According to r2SCAN shifted to the HSE06 gap, EuZr(BO3)2 (R-3) has a refractive index at 589 nm (across c) of 1.96 and a refractive index at 589 nm (along c) of 1.98.

At the r2SCAN shifted to the HSE06 gap level, Rb2LiCuH4 (Fddd) shows a refractive index at 589 nm (along a) of 1.95, a refractive index at 589 nm (along b) of 1.86 and a refractive index at 589 nm (along c) of 1.84.

At the r2SCAN shifted to the HSE06 gap level, rhombohedral NaY2TaO6 (R3) shows a refractive index at 589 nm (across c) of 1.94 and a refractive index at 589 nm (along c) of 1.91.

At the r2SCAN shifted to the HSE06 gap level, LiB5O7(OH)2 (P21/c) shows a refractive index at 589 nm (at 33° from a) of 1.50, a refractive index at 589 nm (along b) of 1.50 and a refractive index at 589 nm (at 31° from c) of 1.57.

At the r2SCAN shifted to the HSE06 gap level, NaTl3W2O8 (P-3m1) shows a refractive index at 589 nm (across c) of 2.07 and a refractive index at 589 nm (along c) of 2.12.

According to r2SCAN shifted to the HSE06 gap, PbTiWO6 (P-31c) has a refractive index at 589 nm (across c) of 2.40 and a refractive index at 589 nm (along c) of 2.37.

According to r2SCAN shifted to the HSE06 gap, trigonal CsTlHfF6 (P312) has a refractive index at 589 nm (across c) of 1.53 and a refractive index at 589 nm (along c) of 1.51.

According to r2SCAN shifted to the HSE06 gap, monoclinic RbK(NO3)2 (C2/c) has a refractive index at 589 nm (at 31° from c) of 1.36, a refractive index at 589 nm (along b) of 1.59 and a refractive index at 589 nm (at 51° from a) of 1.61.